First-principles data

Calculations on a Zn atom (bonded to 5 O; 2.61 Å from the defect) at interstitial H (charge -1; as a hydroxyl; nearest metals Zn at 2.5 Å, Zn at 2.6 Å, Ga at 2.7 Å, Zn at 2.8 Å and Ga at 3.2 Å) in non-crystalline InGaZnO₄ formed by cooling at 3 kelvin per picosecond with r²SCAN (remark: such values missed their lab check; a learned potential made the glass; metals trap two of the electrons, and in HSE06 such forms are almost never as stable as charge +1; includes a lasting rearrangement of the glass; the sign means little, as η is near 1) yield a quadrupole coupling C_Q of ⁶⁷Zn of 19.8 MHz and a field-gradient asymmetry η of 0.93. Calculations on a Zn atom (bonded to 4 O; 3.23 Å from the defect) at interstitial H (charge -1; as H on metal; nearest metals Zn at 1.6 Å, In at 2.1 Å, Zn at 2.6 Å, Zn at 3.2 Å and Zn at 3.2 Å) in amorphous indium-zinc oxide (1:5 In:Zn) with LAK on r²SCAN geometries (remark: such values missed their lab check; a learned potential made the glass; usually not the lowest form at this charge) yield a quadrupole coupling C_Q of ⁶⁷Zn of 22.0 MHz. With LAK on r²SCAN geometries, we obtain for a Zn atom (with a share of the trapped electrons; neighbours O at 1.95 and 1.99 Å; nearest metal Zn at 2.39 Å; 1.36 Å from the defect) at an O vacancy (charge 0; the missing O was bonded to 4 Zn; nearest metals Zn at 1.4 Å, Zn at 1.9 Å, Zn at 1.9 Å, Ga at 3.3 Å and Zn at 3.5 Å) in amorphous gallium-zinc oxide (1:5 Ga:Zn) (remark: such values missed their lab check; a learned potential made the glass) a quadrupole coupling C_Q of ⁶⁷Zn of 39.8 MHz and a field-gradient asymmetry η of 0.78. Calculations on a Zn atom (bonded to 4 O at 1.93 to 1.97 Å) in amorphous phase of In-Ga-Zn-O with 1:3:6 cation stoichiometry (pristine, quenched model 3) with r²SCAN with semicore states (remark: such values missed their lab check; a learned potential made the glass) yield a quadrupole coupling C_Q of ⁶⁷Zn of 13.9 MHz. Calculations on a Zn atom (bonded to 5 O; to 6 O without the defect; 2.53 Å from the defect) at an O vacancy holding one H (charge +1; as H on metal; the missing O was bonded to 1 In and 3 Zn; nearest metals Zn at 2.0 Å, In at 2.1 Å, Zn at 2.4 Å, Zn at 2.5 Å and Zn at 3.4 Å) in amorphous phase of In-Ga-Zn-O with 3:1:2 cation stoichiometry with r²SCAN (remark: such values missed their lab check; a learned potential made the glass) yield a quadrupole coupling C_Q of ⁶⁷Zn of 26.9 MHz and a field-gradient asymmetry η of 0.30. With HSE06 on r²SCAN geometries, we obtain for a Zn atom (bonded to 4 O; 3.54 Å from the defect) at interstitial H (charge -1; as H on metal; nearest metals In at 1.8 Å, In at 2.0 Å, In at 2.9 Å, In at 2.9 Å and In at 3.0 Å) in amorphous indium-zinc oxide (1:1 In:Zn) (remark: such values missed their lab check; a learned potential made the glass; usually not the lowest form at this charge; the sign means little, as η is near 1) a quadrupole coupling C_Q of ⁶⁷Zn of 15.1 MHz. Calculations on a Zn atom (bonded to 4 O; 3.10 Å from the defect) at an O vacancy holding two H (charge +2; as one H on metal and a hydroxyl; the missing O was bonded to 2 In and 2 Zn; nearest metals Zn at 1.8 Å, Zn at 2.3 Å, In at 2.5 Å, In at 2.6 Å and Zn at 2.8 Å) in amorphous indium-zinc oxide (1:3 In:Zn) with LAK on r²SCAN geometries (remark: such values missed their lab check; a learned potential made the glass) yield a quadrupole coupling C_Q of ⁶⁷Zn of 17.2 MHz. Calculations on a Zn atom (bonded to 3 O; to 4 O without the defect; 3.40 Å from the defect) at an O vacancy holding two H (charge 0; as two H on metals; the missing O was bonded to 3 Ga; nearest metals Ga at 1.6 Å, Ga at 2.0 Å, Ga at 2.1 Å, Ga at 3.5 Å and Ga at 3.5 Å) in amorphous gallium-zinc oxide (5:1 Ga:Zn) with HSE06 on r²SCAN geometries (remark: such values missed their lab check; a learned potential made the glass) yield a quadrupole coupling C_Q of ⁶⁷Zn of 46.8 MHz. With LAK on r²SCAN geometries, we obtain for a Zn atom (with a share of the trapped electrons; neighbours O at 1.95, 2.00 and 2.06 Å; nearest metal In at 2.68 Å; 2.48 Å from the defect) at interstitial H (charge -1; as a hydroxyl; nearest metals Ga at 2.4 Å, Zn at 2.5 Å, Zn at 2.6 Å, Ga at 2.8 Å and Ga at 3.0 Å) in amorphous phase of In-Ga-Zn-O with 1:1:4 cation stoichiometry (remark: such values missed their lab check; a learned potential made the glass; it may ionize in a larger cell; metals trap two of the electrons, and in HSE06 such forms are almost never as stable as charge +1) a quadrupole coupling C_Q of ⁶⁷Zn of 20.0 MHz and a field-gradient asymmetry η of 0.52. With r²SCAN with semicore states, we obtain for a Zn atom (bonded to 5 O at 2.00 to 2.19 Å) in amorphous phase of In-Ga-Zn-O with 4:2:3 cation stoichiometry (pristine, quenched model 1) (remark: such values missed their lab check; a learned potential made the glass) a quadrupole coupling C_Q of ⁶⁷Zn of 18.9 MHz. Calculations on a Zn atom (bonded to 4 O at 1.88 to 2.12 Å) in amorphous phase of In-Ga-Zn-O with 2:2:1 cation stoichiometry (pristine, quenched model 2) with HSE06 on r²SCAN geometries (remark: such values missed their lab check; a learned potential made the glass; the sign means little, as η is near 1) yield a quadrupole coupling C_Q of ⁶⁷Zn of -23.7 MHz. With r²SCAN, we obtain for a Zn atom (bonded to 4 O; to 5 O without the defect; 3.62 Å from the defect) at interstitial H (charge -1; as H on metal; nearest metals Zn at 1.6 Å, In at 2.1 Å, In at 3.1 Å, In at 3.6 Å and Zn at 3.6 Å) in amorphous indium-zinc oxide (2:1 In:Zn) (remark: such values missed their lab check; a learned potential made the glass; usually not the lowest form at this charge) a quadrupole coupling C_Q of ⁶⁷Zn of 31.3 MHz and a field-gradient asymmetry η of 0.47. Calculations on a Zn atom (neighbours O at 1.89, 1.91, 2.05 and 2.05 Å; nearest metal Ga at 2.80 Å; 3.63 Å from the defect) at an O vacancy (charge +2; the missing O was bonded to 2 Ga and 2 Zn; nearest metals Ga at 1.8 Å, Zn at 2.3 Å, Zn at 2.6 Å, Ga at 2.6 Å and Zn at 3.0 Å) in amorphous gallium-zinc oxide (2:1 Ga:Zn) with r²SCAN (remark: such values missed their lab check; a learned potential made the glass; includes a lasting rearrangement of the glass) yield a quadrupole coupling C_Q of ⁶⁷Zn of -25.8 MHz and a field-gradient asymmetry η of 0.71. Calculations on a Zn atom (bonded to 4 O at 1.95 to 2.09 Å) in amorphous phase of In-Ga-Zn-O with 3:1:1 cation stoichiometry (pristine, quenched model 4) with r²SCAN with semicore states (remark: such values missed their lab check; a learned potential made the glass) yield a quadrupole coupling C_Q of ⁶⁷Zn of 21.0 MHz. With HSE06 on r²SCAN geometries, we obtain for a Zn atom (bonded to 4 O at 1.95 to 2.09 Å) in amorphous In-Ga-Zn oxide (In:Ga:Zn = 2:1:1) (defect-free, quenched sample 2) (remark: such values missed their lab check; a learned potential made the glass) a quadrupole coupling C_Q of ⁶⁷Zn of 53.2 MHz. Calculations on a Zn atom (neighbours O at 1.94, 1.95 and 2.14 Å; H at 1.67 Å; nearest metal Ga at 3.02 Å; 1.67 Å from the defect) at an O vacancy holding one H (charge +1; as H on metal; the missing O was bonded to 1 In, 1 Ga and 2 Zn; nearest metals Ga at 1.8 Å, Zn at 1.9 Å, In at 2.4 Å, Zn at 2.6 Å and Ga at 3.6 Å) in amorphous In-Ga-Zn oxide (In:Ga:Zn = 1:3:2) with LAK on r²SCAN geometries (remark: such values missed their lab check; a learned potential made the glass) yield a quadrupole coupling C_Q of ⁶⁷Zn of -18.4 MHz and a field-gradient asymmetry η of 0.87.